With ωB97M-V//ωB97X-D3(BJ), we obtain for the gas-phase dissociation Ga(NEtMe)2⁺ → Ga(NEtMe)⁺ + NEtMe (remark: not checked against measurements) a dissociation energy at 0 K of 2.43 eV.

With r2SCAN, we obtain for an As interstitial in tetragonal BaO3Ti (remark: the perfect host is probably unstable at 0 K) a nearest-neighbor As-O distance (charge state +5) of 1.74 Å, a nearest-neighbor As-O distance (charge state +4) of 1.81 Å, a nearest-neighbor As-O distance (charge state +3) of 1.90 Å and a nearest-neighbor As-O distance (charge state -1) of 1.76 Å.

Calculations on the removal of one surface atom as SiF4(g) on Si(111):Cl (one Cl per top Si atom) after 7.8 nm⁻² of the Cl is displaced by F (lateral cell area of 1.15 nm²) with rev-vdW-DF2//r²SCAN+rVV10 (remark: not checked against measurements; an upper bound) yield a minimum removal energy over the sites sampled, any ligands coming from the surface of 4.44 eV.

With PBE0-D3(BJ)/SMD//B3LYP-D4, we obtain for the aqueous cleavage of the Si-Si bond of SiF3-SiH3 (a cluster model of silicon) by OH⁻ (3 further explicit waters, etchant at 1 mol/L, associative path) (remark: this method missed its lab check; the change with temperature is unreliable) a log10 k (Eyring, per bond, k in s⁻¹, 80 °C, 1 M etchant) of 2.3.

Calculations on randomly placed Al vacancies in NiAl [Pm-3m] (11.8 per 100 lattice sites, or 24% of the Al sites, atoms at rest, averaged over directions) with r²SCAN + Kubo-Greenwood on PBEsol geometries (remark: not checked against measurements; many defects may have changed form on relaxing; not fully relaxed) yield an electrical resistivity in the T → 0 limit of 54.2 micro-ohm cm and a residual resistivity per unit defect concentration of 4.6 μΩ cm per % of sites.

With LAK on r²SCAN geometries, we obtain for an O atom (bonded to 3 In and 1 Zn at 2.06 to 2.27 Å) in amorphous In-Ga-Zn-O (In:Ga:Zn = 5:1:3) (quenched sample no. 3, free of defects) (remark: such values missed their lab check; a learned potential made the glass) an oxygen-17 quadrupolar coupling C_Q of 2.23 MHz.

With r²SCAN+rVV10, we obtain for wurtzite AlN co-doped with Zn (16.7% of cation sites) and Zr (16.7% of cation sites) ((0001) thin film under -2% biaxial strain, one quasirandom Al32Zn8Zr8N48 supercell) (remark: not checked against measurements) a lattice parameter a of 3.156 Å and a c-axis length of 5.150 Å.

Calculations on a slab model of the orthorhombic Pca21 Hf0.5Zr0.5O2 (111) surface (free-standing, 6 cation layers) (polar axis: c, cation order: alternating Hf/Zr planes, cell: 1×2 (91 Å²), adsorbates per cell: 2 OH⁻ (positive face) and 2 H⁺ (negative face)) with LDA on r²SCAN+rVV10 geometries (remark: not checked against measurements) yield a surface energy σ (mean of both faces, relative to the crystal and free H2O at 0 K) of 1.14 J/m^2, an E_form from bulk monoclinic P21/c and free molecular H2O at 0 K of 311.6 meV per cation, a relative energy of the parent bulk polymorph, referenced to bulk monoclinic P21/c of 43.3 meV per cation and a H2O adsorption energy per pair of charges placed on the faces, relative to the clean slab (negative if exothermic) of -2.740 eV.

With ωB97X-D3(BJ), we obtain for gaseous SnH3(SMe)⁻ (doublet, anion of: trihydrido(methanethiolato)tin) a largest angle subtended at Sn by H and S of 161 degrees.

With RPBE on r²SCAN geometries, we obtain for Ag incorporated on the Al sublattice in tetragonal AlN2Ti [I41/amd, tetragonal] (atomically ordered alloy) (remark: not checked against measurements) a solution energy of Ag relative to bulk Ag and bulk Al of 5.04 eV.

Calculations on H at the coincidence interface of Rh(111) with N-terminated TiN(111) (one solute atom per 1.00 nm², matched at 16:13 surface cells, rotated by 13.9°, TiN strained by -0.4% and -0.4%) with r2SCAN (remark: not checked against measurements; an idealized interface, with no sites tried inside the TiN) yield a minimum segregation energy over all sites, relative to an interstitial site in bulk Rh (negative if bound) of -0.03 eV.

With r²SCAN + a Boltzmann size-effect model, we obtain for alpha-NbPd3 ((110)-oriented single crystal, current direction [1-11], completely diffuse boundary scattering at the surfaces) (remark: not checked against measurements; its bulk resistivity comes from a calculation that missed its lab check) a 295 K resistivity of a 5 nm-thick film of 38.5 micro-ohm cm, a 295 K resistivity of a 10 nm-thick film of 28.0 micro-ohm cm and a 295 K resistivity of a 20 nm-thick film of 22.3 micro-ohm cm.

With HSE06 + Boltzmann transport with a constant mean free path, we obtain for rhombohedral Au6Ga3Sr2 [R-3c, rhombohedral] (structure optimized with r2SCAN) (remark: the same calculation in r2SCAN missed its lab check) a normal Hall coefficient at 295 K (low field along a, negative for n-type conduction) of -11.3 ×10⁻¹⁰ m³/C, an ordinary weak-field Hall coefficient at 295 K with the field along the c axis (negative for electron-like carriers) of -6.17 ×10⁻¹⁰ m³/C and an ordinary ⟨RH⟩ (295 K, B → 0, orientation average) of -9.59 ×10⁻¹⁰ m³/C.

With PBEsol, we obtain for Cd incorporated on the Ti sublattice in rock-salt NTi [Fm-3m, cubic] (remark: not checked against measurements) an Ω_rel of 6.8 Å³, a formation energy sensitivity to equibiaxial tensile strain in the (001) plane, ∂E_form/∂ε of -205 meV/% and a strain coefficient of the formation energy for uniaxial stress along [100], tension positive of -85 meV/%.

With r²SCAN + T-matrix and Boltzmann transport, we obtain for F incorporated on the C sublattice in 4H-CSi (4H phase, F displaced from the C h site on relaxation, -1 charge state, without scattering by free carriers, isotropic average) (remark: this method missed its lab check on dopants that give free carriers; the defect's scattering is probably a little low; rough, as it's largely extrapolated to long waves) a κ_lat(300 K) at a defect concentration of 1×10²¹ cm⁻³ of 65.9 W/m·K.

With r²SCAN molecular dynamics, we obtain for a recoiling O atom in N2OSi2 (sinoite lattice with c < b < a, 2-fold Si-coordinated site, cell size 200 atoms, temperature 0 K, knock-on direction ca. 3° from antiparallel to a site-to-neighbour bond, 29° off the vector to a bonded neighbour, 99° off the c axis, N atom 2.7 Å ahead with a lateral offset of 0.5 Å, one simulation with 20.6 eV transferred to the struck atom) a distance of the primary knock-on atom (PKA) from its initial position at 2.85 fs of 0.43 Å, a distance of the primary knock-on atom (PKA) from its initial position at 4.31 fs of 0.60 Å, a distance of the primary knock-on atom (PKA) from its initial position at 5.92 fs of 0.74 Å, a distance of the primary knock-on atom (PKA) from its initial position at 9.08 fs of 0.94 Å, a distance of the primary knock-on atom (PKA) from its initial position at 12.65 fs of 1.16 Å and a distance of the primary knock-on atom (PKA) from its initial position at 19.11 fs of 1.51 Å.

With ωB97M-V//ωB97X-D3(BJ), we obtain for the gas-phase dissociation InCl(NEt2)⁻ → In(NEt2) + Cl⁻ (remark: not checked against measurements) a dissociation energy at 0 K of 1.36 eV.

Calculations on Sr-doped polar orthorhombic HfO2 (Pca2₁) with Sr on 3.12% of cation sites and charge-compensating vacancies on 1.56% of O sites ((001) thin film under -2% biaxial strain, one quasirandom Hf31SrO63 supercell) with HSE06 on r²SCAN+rVV10 geometries (remark: not checked against measurements) yield a theoretical band-gap energy (counting any defect levels) of 5.38 eV.

With rev-vdW-DF2, we obtain for CO2(a) → CO(a) + O(a) on the Ru(0001) surface with a preadsorbed oxygen density of 9.8 atoms/nm² (simulation cell of 1.02 nm² in the surface plane) an oxygen-carbon distance in the activated complex (bond being broken) of 1.82 Å, a magnitude of the TS imaginary frequency with the slab atoms held fixed of 361 cm⁻¹, a Q_ads^TS (Bader, net) of -0.73 e and a zero-point energy contribution to the forward activation barrier of -0.06 eV.

Calculations on vacancy-assisted Sn migration in tetragonal Al3Ti [I4/mmm, tetragonal] (Al-site species + V_Al pair, chemical-potential range cut off by elemental precipitation or spontaneous vacancies, stability against other compounds not imposed) with r2SCAN (remark: this method missed its lab check; an upper bound; diffusion in real samples may be far faster) yield an activation energy for diffusion including vacancy formation in the titanium-rich limit of 2.71 eV and an activation energy for diffusion including vacancy formation in the aluminum-rich limit of 3.29 eV.

With PBEsol, we obtain for cubic CoSi2 [Fm-3m, cubic] (fluorite phase, compressive loading parallel to [100], uniaxial stress condition) a σ_true (compression positive) at compressive strain ε = 0.8% of 1.18 GPa, a σ_true (compression positive) at compressive strain ε = 2% of 3.08 GPa, a σ_true (compression positive) at compressive strain ε = 4% of 6.84 GPa, a σ_true (compression positive) at compressive strain ε = 6% of 11.5 GPa, a σ_true (compression positive) at compressive strain ε = 8% of 17.1 GPa and a σ_true (compression positive) at compressive strain ε = 10% of 24.1 GPa.

With ωB97M-V//ωB97X-D3(BJ), we obtain for the gas-phase dissociation n-C3F7OCF=CF2⁻ → CF2OCFCF2⁻ + C2F5 (parent molecule: perfluoro(propyl vinyl ether)) (remark: not checked against measurements) a dissociation energy at 0 K of 2.13 eV.

Calculations on the reaction C5H7O2* + H* → Hacac at a full inhibitor layer of acetylacetone (enol) (bound by Hacac + OH* → C5H7O2* + H2O; 2.0 per nm²) on amorphous TiO2 with 4.1 OH per nm² (1.46 nm² cell) with ωB97M-V//r²SCAN+rVV10 (remark: r2SCAN+rVV10 missed its lab check on layers' densities and losses; one patch of a glass that a learned potential made) yield a ΔE_rxn (adsorbed products) of 0.29 eV, an E_rxn, separated final state of 2.01 eV and an energy cost of desorbing the volatile by-product of 1.72 eV.

With rev-vdW-DF2, we obtain for AlH(CH3)2F(a) → AlH(CH3)2(a) + F(a) on IrAl(110)-Al/Ir (remark: this method puts whole depositions too far uphill; a bond is so stretched that an adsorbate may be little more than its pieces) an energy change of the surface reaction, each species adsorbed on its own of 0.99 eV.